Crystal, System, Theory, Remark, Result
Si dangling bond with two Si back bonds and one O back bond near the Si(001)/HfO2 interface after S addition, "0.5 Å inside the Si from interface 1, where its top (001) surface meets HfO2", HSE06, "one site in one model; the site was built around H, so may be tight; a lower structure may be missing; the passivant also bonds to other atoms; not checked against measurements", "passivation reaction energy (negative if exothermic) exchanging atoms with orthorhombic S8 (Fermi level at mid-gap of Si) -1.37 eV; ΔE_pass for H2S → H2 passivation (exothermic < 0), EF at midgap of Si -0.95 eV"
"undercoordinated C site (three Si neighbors, one dangling bond) to which S has been added near the boundary between SiO2 and the polar planes of 4H-SiC", 0.9 Å into the 4H-SiC from its (000-1) carbon-face interface with SiO2 (interface 2), HISS, "one site in one model; the site was built around H, so may be tight; a lower structure may be missing; its depth differs with its charge; not checked against measurements", "passivation reaction energy (negative if exothermic) exchanging atoms with orthorhombic S8 (Fermi level at mid-gap of 4H-SiC) 0.38 eV; passivation reaction energy (negative if exothermic) from H2S, releasing H2 (Fermi level at mid-gap of 4H-SiC) 0.87 eV"